DFT results

r2SCAN, from the optical spectrum run on MoSi2-type HfPd₂ finished: Drude plasma frequency = 4.82 eV
Boltzmann equation in r2SCAN+rVV10, with Mg's mass set to 112.4 run on chalcopyrite MgGeAs₂, temperature: 300, mass of: Mg, mass: 112.4 finished: directionally averaged κ_L at 300 K from the r2SCAN phonon BTE with one element's mass altered = 9.95 W/(m·K), largest eigenvalue of κ_lat (r2SCAN, phonon BTE, T = 300 K, one element's mass altered) = 10.14 W/(m·K), smallest principal component of the lattice thermal conductivity tensor at 300 K from the Boltzmann transport equation with r²SCAN and a modified mass for one element = 9.86 W/(m·K), ratio of maximum to minimum directional lattice thermal conductivity at 300 K from the Boltzmann transport equation with r2SCAN and an altered atomic mass for one element = 1.03, isotopically pure average lattice thermal conductivity at 300 K (r2SCAN, BTE, one element's mass changed) = 10.31 W/(m·K), mean relative phonon linewidth at 300 K (BTE, r2SCAN, one element's mass changed) = 0.90 %
r²SCAN run on (112̄2) trigonal Na₂SO₃ surface (No. 147) (remark: perhaps lowered by a distortion) finished: surface formation energy = 0.5 J/m²
r2SCAN+rVV10 run on (013) orthorhombic Rh₂Sn surface (No. 62) finished: surface formation energy = 1.9 J/m²
r²SCAN run on monoclinic La₂Al₇ (No. 12) finished: density ρ = 4.05 g/cm3, energy relative to competing phases = 47 meV atom⁻¹, cohesive energy per atom = 4.05 eV per atom, D(E_F) = 0.25 per eV per atom
r2SCAN+rVV10 run on BiScSe2 (R-3m) finished: volume = 27 Å3/atom
r²SCAN run on NaHo4S5 (Immm) finished: shear elastic modulus = 53 GPa, modulus of elasticity in tension = 132 GPa
HSE run on orthorhombic LiCuCO₃ (No. 73) finished: magnetic moment per atom = 0.0 μB per atom
PBE0 run on orthorhombic Ca₂Ga₆O₁₁ (No. 58) finished: ε_inf = 3.25, lowest Γ-point optical vibrational wavenumber = 36 cm⁻¹, maximum zone-center phonon frequency with LO-TO splitting = 835 cm⁻¹
HSE run on tetragonal Cu₂GaBS₄ (No. 82) finished: theoretical E_g^dir = 3.08 eV, theoretical electronic band gap E_g with SOC included = 3.07 eV
r2SCAN with independent particles and HSE06's gap, at long wavelengths run on orthorhombic Zn₂GaO₂N (No. 36) finished: long-wavelength birefringence in the independent-particle approximation = 0.021, static refractive index in the independent-particle approximation = 2.04
r²SCAN run on tetragonal MnNi₇As₂ (No. 139) finished: theoretical electronic band gap = 0.0 eV
r²SCAN run on KNi2Ga9 (P6/mmm) finished: density ρ = 6.16 g/cm3, energy relative to competing phases = 46 meV atom⁻¹, cohesive energy per atom = 3.21 eV per atom, D(E_F) = 0.28 per eV per atom
r²SCAN run on Sc4SbS3 (P63/mmc) finished: volume = 19 Å3/atom
r²SCAN run on orthorhombic MgAgAs (No. 62) finished: theoretical electronic band gap = 0.0 eV
phonons alone in r2SCAN, at 300 K run on monoclinic Mg₂Ag₅ (No. 15) finished: r2SCAN electron mean free path at 300 K, including any spin-orbit correction = 26.1 nm, r2SCAN electron-phonon resistivity at 300 K, SOC-corrected where applicable = 4.65 uOhm cm